{"formula": "Zr3SeS5", "sg": "R3", "case": "(0001)-plane biaxial strain: +1%, cell clamped out of plane", "xc": "DD-RSH-CAM", "calculated direct band gap [eV]": 2.361}
{"formula": "anticotunnite Li2O", "xc": "DFT-HSE06", "calculated direct band gap [eV]": 7.523}
{"formula": "BaSr2S3", "sg": "Immm", "xc": "DFT-r2SCAN", "calculated direct band gap [eV]": 2.185}
{"formula": "NaBaAs", "sg": "F-43m", "xc": "vdW-DF-C09", "calculated direct band gap [eV]": 1.652}
{"formula": "LiCdInSe3", "sg": "Cm", "case": "(001)-plane biaxial strain: +2.4%, cell clamped out of plane", "xc": "M05-2X", "calculated direct band gap [eV]": 4.197}
{"formula": "Na2TeSOF4", "sg": "Cm", "xc": "DFT-PBEsol", "calculated direct band gap [eV]": 2.004}
{"formula": "Ca3NBi", "sg": "P6_3/mmc", "xc": "DFT-PBEsol", "calculated direct band gap [eV]": 0.369}
{"formula": "orthorhombic CsPbBr3", "case": "under uniaxial strain of +0.8% in the [001] direction", "xc": "DFT-HSE06", "calculated direct band gap [eV]": 3.881}
{"formula": "CdHgS2", "sg": "P-4m2", "case": "at 4 GPa", "xc": "DFT-r2SCAN", "calculated direct band gap [eV]": 0.678}
{"formula": "CsZnSb", "sg": "P-6m2", "xc": "DFT-HSE06", "calculated direct band gap [eV]": 1.147, "hole effective mass (harmonic mean over directions) [mₑ]": 0.153, "shear modulus (VRH average) [GPa]": 17.17, "Young's modulus E in the Hill approximation [GPa]": 42.03, "elastic stiffness coefficient c11 [GPa]": 70.02, "elastic stiffness coefficient c12 [GPa]": 20.73}
{"formula": "ZnAl2SnO6", "sg": "P-3m1", "case": "+0.8% equibiaxial strain in (0001)", "xc": "HSE06+D3(BJ)", "calculated direct band gap [eV]": 0.469}
{"formula": "Ca2AgCuP2", "sg": "P-6m2", "xc": "DFT-HSE06", "calculated direct band gap [eV]": 1.189, "shear modulus (VRH average) [GPa]": 43.41, "Young's modulus E in the Hill approximation [GPa]": 107.8, "elastic stiffness coefficient c11 [GPa]": 164.1, "elastic stiffness coefficient c12 [GPa]": 62.65, "elastic stiffness coefficient c13 [GPa]": 30.29}